r²SCAN and r²SCAN+rVV10 predicts that Si2TeSe3 (space group Cm) (remark: signs depend on the cell's orientation) has an electronic term of the EO tensor element r11 of -0.78 pm/V, an electronic term of the EO tensor element r33 of -0.66 pm/V, an electronic term of the EO tensor element r51 of -0.01 pm/V, an electronic term of the EO tensor element r23 of -0.21 pm/V, an electronic term of the EO tensor element r53 of -0.29 pm/V and an electronic term of the EO tensor element r31 of -0.31 pm/V. r2SCAN meta-GGA gives rhombohedral alite (Ca3SiO5) (remark: signs depend on the cell's orientation) an electronic term of the EO tensor element r33 of 0.50 pm/V, an electronic term of the EO tensor element r13 of -0.34 pm/V, an electronic term of the EO tensor element r51 of -0.34 pm/V and an electronic term of the EO tensor element r22 of -0.18 pm/V. r2SCAN meta-GGA predicts that Na3YC3O9 (space group Ama2) (remark: signs depend on the cell's orientation) has an electronic term of the EO tensor element r33 of -0.87 pm/V, an electronic term of the EO tensor element r13 of 0.60 pm/V, an electronic term of the EO tensor element r51 of 0.64 pm/V, an electronic term of the EO tensor element r42 of 0.17 pm/V and an electronic term of the EO tensor element r23 of 0.16 pm/V. r²SCAN and r²SCAN+rVV10 gives CdOHCl (space group P63mc) (remark: signs depend on the cell's orientation) an electronic term of the EO tensor element r33 of -1.39 pm/V, an electronic term of the EO tensor element r51 of 0.28 pm/V and an electronic term of the EO tensor element r13 of 0.27 pm/V. r²SCAN and r²SCAN+rVV10 gives Cs4SrSn3Se9 (space group R3) (remark: signs depend on the cell's orientation) an electronic term of the EO tensor element r33 of 4.76 pm/V, an electronic term of the EO tensor element r22 of -2.54 pm/V, an electronic term of the EO tensor element r51 of -1.55 pm/V, an electronic term of the EO tensor element r13 of -1.55 pm/V, an electronic term of the EO tensor element r11 of 1.02 pm/V and an electronic term of the EO tensor element r41 of 0.00 pm/V. r²SCAN and r²SCAN+rVV10 predicts that CdSe (space group R3m) (remark: signs depend on the cell's orientation) has an electronic term of the EO tensor element r33 of -3.23 pm/V, an electronic term of the EO tensor element r13 of 1.57 pm/V, an electronic term of the EO tensor element r51 of 1.56 pm/V and an electronic term of the EO tensor element r22 of -0.90 pm/V. r2SCAN meta-GGA predicts that BaBeSiO4 (space group Cm) (remark: signs depend on the cell's orientation) has an electronic term of the EO tensor element r33 of -0.69 pm/V, an electronic term of the EO tensor element r11 of -0.89 pm/V, an electronic term of the EO tensor element r31 of 0.63 pm/V, an electronic term of the EO tensor element r42 of 0.37 pm/V, an electronic term of the EO tensor element r62 of 0.11 pm/V and an electronic term of the EO tensor element r51 of 0.26 pm/V. r2SCAN meta-GGA gives B3 ZnO (remark: signs depend on the cell's orientation) an electronic term of the EO tensor element r41 of 4.10 pm/V.